Formula & Case & Theory & ΔE (NiAs-type phase − this phase) [meV per atom] \\
\hline
zinc-blende magnesium telluride & type: NiAs & r2SCAN+rVV10 & 23 \\